Simulation summary

Crystal	Symmetry	Theory	Remark	E<sub>form</sub> [eV atom⁻¹]	observed
Sr<sub>3</sub>SbCl<sub>3</sub>	Pm-3m	PBE+D3	doubtful: it includes the strain energy of another functional's geometry	-2.00	-
HgCd<sub>2</sub>S<sub>2</sub>Se	Imm2	PET-MAD-S 1.6 (machine-learned potential)	-	-0.62	-
RuMoSi	F-43m	DFT-PBEsol	-	-0.24	-
SnGe<sub>2</sub>Te<sub>3</sub>	P4/mmm	revPBE	doubtful: it includes the strain energy of another functional's geometry	-0.10	-
MoZrN<sub>2</sub>	P-6m2	DFT-PBE	-	-0.86	-
Ca2InSb	Amm2	LAK	-	-0.70	-
SmRu3Si2	P6/mmm	DFT-PBEsol	-	-0.58	-
Al<sub>4</sub>Ni<sub>2</sub>CoIr	Pmmm	PET-OMat-S (machine-learned potential)	-	-0.70	-
W6C5	C2/m	PET-OMAD-S (machine-learned potential)	-	0.05	-
NiAs	Cmc2<sub>1</sub>	DFT-PBEsol	-	-0.34	NiAs (hexagonal, P63/mmc): formation enthalpy = -72 kJ/mol (298 K)
In<sub>2</sub>Sc<sub>3</sub>N<sub>5</sub>	I4/mmm	LAK	doubtful: it includes the strain energy of another functional's geometry	-1.23	-
Zn<sub>3</sub>CdO<sub>4</sub>	P4/mmm	DFT-PBEsol	-	-1.22	-
K<sub>5</sub>NBr<sub>2</sub>	P4/mmm	SevenNet-0 (machine-learned potential)	-	-0.69	-
AlLaSi<sub>2</sub>O<sub>7</sub>	C2	revPBE	doubtful: it includes the strain energy of another functional's geometry	-2.82	-
MgSnP2	Ima2	DFT-r2SCAN	doubtful: it includes the strain energy of another functional's geometry	-0.02	-
Cd2CuO3	Immm	DFT-PBEsol	-	-0.84	-
MnErGe	Pnma	DFT-PBE	-	-0.53	-
FeNi<sub>3</sub>	Pmmn	DFT-PBE	-	-0.07	-
Nb2Mo2Ge3Si5	Amm2	DFT-PBE	-	-0.31	-
Mo<sub>3</sub>WS<sub>6</sub>Se<sub>2</sub>	Pm	MACE-MPA-0 (machine-learned potential)	doubtful: it includes the strain energy of another functional's geometry	-0.79	-
Cr<sub>2</sub>MoGe<sub>6</sub>	C222	PET-OMat-S (machine-learned potential)	-	0.06	-
Sn<sub>2</sub>CuAg<sub>5</sub>	Pmm2	DFT-r2SCAN	doubtful: it includes the strain energy of another functional's geometry	0.07	-
Al<sub>3</sub>ScO<sub>6</sub>	R3	DFT-r2SCAN	-	-3.40	-
Sn<sub>5</sub>S<sub>8</sub>Se<sub>2</sub>	P-3m1	DFT-PBEsol	doubtful: it includes the strain energy of another functional's geometry	-0.36	-
InBiSTe<sub>2</sub>	R3m	PET-MAD-S 1.6 (machine-learned potential)	doubtful: it includes the strain energy of another functional's geometry	-0.39	-
BaSrZr2O6	Amm2	DFT (LDA)	doubtful: it includes the strain energy of another functional's geometry	-3.65	-
SnMgAs<sub>2</sub>	R3m	PBE+D3(BJ)	-	-0.22	-
GeSi<sub>5</sub>N<sub>8</sub>	Pm	DFT-PBEsol	-	-0.99	-
TiZrBa<sub>2</sub>O<sub>6</sub>	P4/mmm	DFT-r2SCAN	doubtful: it includes the strain energy of another functional's geometry	-3.49	-
Zn5HgS6	P3m1	SevenNet-0 (machine-learned potential)	-	-0.68	-
VHfAsP	Imm2	optB88-vdW	doubtful: it includes the strain energy of another functional's geometry	-0.74	-
Cd2HfTiO6	#87	SevenNet-0 (machine-learned potential)	-	-2.34	-